Calculated properties

- Sc2PdCu in P4/mmm, (110) surface, 4.6 Å film: DFT-HSE06 work function 3.3 eV
- CuIrS2, (11-20)-cut slab, ≈14-Å-thick layer, indices in the ordered crystal's lattice basis: DFT-PBEsol unit-cell parameter a 6.185 Å, lattice parameter b 6.859 Å, mean NN distance 2.178 Å, separation of the outermost nuclei along the surface normal 12.31 Å
- KRb2TiCl6 in R-3: DFT-HSE06 total magnetic moment per atom 0.1 Bohr magnetons per atom
- TaS4 in C2/c, I-on-S substitution (site 4 of 4), site fraction 1/32: r²SCAN+D3(BJ) substitution energy 0.3 eV
- ordered SiS1.5Se0.5 in Cm, As-on-S substitution (site 2 of 3), site fraction 1/24: DFT (LDA) total magnetization of the cell 1.001 Bohr magnetons, largest single-site spin moment (m_max) 0.309 Bohr magnetons
- Nb6VPd in I4/mmm, (100) surface, 4.6 Å film: DFT-PBEsol surface formation energy 2.3 J/m2
- GaAlSSe2 in Cc: DFT-PBEsol calculated band gap 2.0 eV
- PuCoC2 in Amm2: r²SCAN-L total magnetic moment per atom 1.2 Bohr magnetons per atom